DFT results

compound	case	theory	remark	result
superlattice of alternating (001) layers of perovskite SrTiO3 and CaTiO3	period of 3 and 1 cation planes, no applied stress, Pmc21, pseudocubic lattice vectors with a ≤ b	PBEsol on r²SCAN+rVV10 geometries	not checked against measurements	average Born effective charge of Ti along the a axis 6.88 e; mean Born charge of titanium in the b direction 6.88 e; mean Ti Born charge Z* parallel to the c axis 7.07 e; average Born effective charge of O along the a axis -3.14 e; mean Born charge of oxygen in the b direction -3.14 e; mean O Born charge Z* parallel to the c axis -3.19 e
La/Al co-substituted Sr5Ti4O13 (Ruddlesden-Popper phase, 2 La replacing Sr and 2 Al replacing Ti in 2 f.u.)	most stable ordering found, fully relaxed to zero stress, space group P-1, a ≤ b in the undistorted Ruddlesden-Popper cell	PBEsol on r²SCAN+rVV10 geometries	not checked against measurements; its symmetry isn't settled	average Born effective charge of Ti along the a axis 6.53 e; mean Born charge of titanium in the b direction 6.53 e; mean Ti Born charge Z* parallel to the c axis 5.74 e; average Born effective charge of Al along the a axis 3.78 e; mean Born charge of aluminum in the b direction 3.78 e; mean Al Born charge Z* parallel to the c axis 3.68 e
perovskite BaTiO3 with 2 K for Ba and 2 Ta for Ti per 8 formula units	monoclinic Cm, one special quasirandom structure, stress-free, pseudocubic axes a ≤ b ≤ c	PBEsol on r²SCAN+rVV10 geometries	not checked against measurements	average Born effective charge of Ti along the a axis 6.35 e; mean Born charge of titanium in the b direction 6.35 e; mean Ti Born charge Z* parallel to the c axis 5.83 e; average Born effective charge of Ta along the a axis 8.08 e; mean Born charge of tantalum in the b direction 8.08 e; mean Ta Born charge Z* parallel to the c axis 7.79 e